DFT results

We ran AM05 on Zn-site Ag in rhombohedral Sn₄ZnRh₂ [#166] (sublattice concentration 1/4) (remark: doubtful: it includes the strain energy of another functional's geometry) and found that its substitution energy is 0.24 eV.
We ran LDA on Te-site Br (site 4 of 6) in rhombohedral HgCd₆SeTe₆ [#160] (sublattice concentration 1/18) (remark: doubtful: it includes the strain energy of another functional's geometry) and found that its substitution energy is -0.02 eV.
When In-site Ag in orthorhombic AlInZnZr [#47] (sublattice concentration 1/8) is calculated with r²SCAN+rVV10, the substitution energy is 0.07 eV.
When Pd substituting for Cu in SrCuTaS4 [P21/m] (1 in 4) is calculated with PBEsol, the substitution energy is 0.71 eV.